| crystal | space group | functional | cell volume per atom [Å³/atom] |
|---|---|---|---|
| Cr1 Eu1 O8 P2 | C2/c | r²SCAN+U | 12 |
| B2 C3 Th3 | P2/m | r²SCAN | 16 |
| Br1 Cl5 I1 | C2 | r²SCAN+rVV10 | 32 |
| Sc6O5 | C2/m | r²SCAN | 12 |
| LiB2AsO6 | R-3 | r²SCAN | 9 |
| LaMn9Si4 | I4/mcm | r²SCAN | 14 |
| Rb2KEuF6 | P21/c | r²SCAN | 20 |
| CaAsO3 | P1 | r²SCAN | 14 |